First-principles data

When Zn4AlGaO7 (P63/mmc) (-1.5% biaxial strain in the (0001) plane) is calculated with r²SCAN, the lattice constant a is 3.118 Å, the lattice constant c is 33.37 Å, the density is 5.560 g/cm³, the mean distance to the nearest neighbour is 1.932 Å, the shortest distance from Zn to its first shell of neighbours is 1.944 Å and the longest distance from Zn to its first shell of neighbours is 1.976 Å. When trigonal Ge3Cl2Br4 (P-3m1, trigonal) ((0001) in-plane biaxial strain of +1.2%) is calculated with rev-vdW-DF2, the volume is 28.6 Å³/atom. We ran BEEF-vdW on tetragonal CrRh4NiAl2 (P4/mmm, tetragonal) and found that its magnetic moment is 0.48 μB/atom. We ran vdW-DF2 on monoclinic ordered W0.5Mo0.5S0.5Se1.5 (P2_1/m, monoclinic) (at 0.5 gigapascals) and found that its volume is 22.7 Å³/atom. When tetragonal Ca2Ir4CdSi3 (P-4m2, tetragonal) is calculated with SevenNet-l3i5 (machine-learned potential) (remark: without LO-TO splitting), the highest zone-center phonon is 431 cm-1. We ran PBEsol on cubic Laves phase EuRh2 ((001) in-plane biaxial strain of -2.4%) and found that its density of states within about 0.2 eV of the Fermi level is 2.568 states/eV per atom, its spin polarisation near the Fermi level is 76.26 %, its largest spin moment on one atom is 6.615 μB, its energy relative to the unstrained cell is 12.70 meV/atom and its mean in-plane stress, positive in tension is -5.024 GPa. We ran HSE06 on tetragonal BeAg2GeS4 (I-42m, tetragonal) and found that its calculated band gap is 1.87 eV. We ran HSE06 on cubic Ti6RhPd (Pm-3, cubic) (keeping the V6RhPd lattice) (remark: doubtful: the average over energy may be far from the value at the Fermi level itself, and can even change the other way) and found that its density of states within about 0.2 eV of the Fermi level is 0.866 states/eV per atom. We ran HSE06 on rhombohedral AuGaSe2 (R-3m, rhombohedral) and found that its electron effective mass is 0.11 m_e. When orthorhombic IrGe (Pnma, orthorhombic) ([100]–[001] shear strain: +1.8%) is calculated with vdW-DF2, the density of states within about 0.2 eV of the Fermi level is 0.488 states/eV per atom, the energy relative to the unstrained cell is 0.992 meV/atom and the shear stress is 1.000 GPa. When Heusler MnNi2Sb (Fm-3m) is calculated with PET-OMat-S (machine-learned potential) (remark: without LO-TO splitting), the highest zone-center phonon is 195 cm-1. When cubic Sr2MnTaO6 (Fm-3m, cubic) is calculated with WC, the magnetic moment is 0.40 μB/atom.